At the r2SCAN+U level, CoGeTeO6 (P-31c) (at 300 K) shows a 50% thermal conductivity accumulation frequency of 79 cm⁻¹ and a 90% thermal conductivity accumulation frequency of 213 cm⁻¹.